DFT results

LAK on r2SCAN geometries run on P42/mnm SnO2 with [W_Sn] = 1.7×10²¹ cm⁻³ (6.25% of Sn sites), periodic charge-neutral doping, pristine r2SCAN lattice constants, SOC not included (remark: the same calculation in HSE06 missed its lab check; dopant states pin the Fermi level, so the carrier count is an estimate) finished: Fermi level above the valence band edge = 3.179 eV, rise of the absorption edge = 1.116 eV, optical effective mass of the electrons = 0.367 m_e, unscreened plasma energy = 1.48 eV
HSE06 ΔSCF on r2SCAN+rVV10 geometries run on monoclinic HfO2(-111) hydroxylated to 2.3 bridged and 2.3 terminal OH groups/nm², N atom (bonded to 2 C, and to Hf of the surface) of intact adsorbed pyridine, surface coverage 0.76 nm⁻² (remark: its lab check passed, but had no case like this) finished: core-level N 1s binding energy (from the vacuum level of the adsorbate-free surface, calibrated to one measured line) = 405.22 eV
rev-vdW-DF2//r2SCAN+rVV10 run on BF3 adsorbed on amorphous SiO2 with 4.1 OH per nm², coverage 0.69 per nm², intact (remark: the same calculation in r2SCAN+rVV10 missed its lab check; one small patch, and a learned potential made the glass; the surface is metastable, as it has a lower form; at best metastable, as a reacted form is lower in r2SCAN+rVV10) finished: adsorption energy (negative if bound) = -0.66 eV
r2SCAN+rVV10 run on initially bare RuAl(110), after adsorbing 4.0 N per nm², reaction N(g) → N(surface), 1.00 nm² cell (remark: this method missed its lab check; r2SCAN+rVV10's magnetism here may be an artefact) finished: mean reaction energy (from zero up to this coverage) = -5.71 eV